r2SCAN+rVV10 predicts that rs-SrO (stress-free, space group Fm-3m, pseudocubic axes a ≤ b ≤ c) (remark: not checked against measurements; from finite fields, so perhaps 2-3% low) has an optical permittivity along a of 3.51, an optical permittivity along b of 3.51 and an optical permittivity along c of 3.51.

HISS predicts that the fluorine-on-oxygen substitutional defect in InGaZnO4 (amorphous, 3 K/ps cooling) (per-site values, averaged) (remark: a learned potential made the glass; not checked against measurements) has a reaction energy of filling the O vacancy (negative if favourable) (from ½F2, charge 0 when empty and +1 when filled, Fermi level at the conduction band minimum) of -4.44 eV and a reaction energy of filling the O vacancy (negative if favourable) (from ½F2, charge +2 when empty and +1 when filled, Fermi level at the conduction band minimum) of -5.37 eV.

HSE06-D3(BJ)//r2SCAN+rVV10 predicts that the reaction Cl* + H* → HCl(g) (recombinative desorption) at two neighbouring atoms of a step's edge (Si-Cl and Si-H) on otherwise H-terminated Si(001)-(2×1) with nonrebonded SB steps (A = 4.73 nm² per surface cell) (remark: not checked against measurements; its electronic state is in doubt) has a reaction energy (to the separated products) of 3.12 eV.

PBEsol on HSE06 geometries predicts that a B substitutional on Si (B_Si) in hafnon (hafnium orthosilicate) (charge 0, spin 1/2, about Cs symmetry, nucleus: O with 1 B at 1.63 Å and 2 Hf at 2.30 to 2.37 Å, with the most spin) has an isotropic ¹⁷O hyperfine coupling a of -23.3 MHz, an axial ¹⁷O hyperfine coupling b (A∥ = a + 2b) of -84.5 MHz, a quadrupole coupling eQVzz/h of ¹⁷O of -7.26 MHz and a net spin on the atom (in its Voronoi cell) of 0.575 electrons.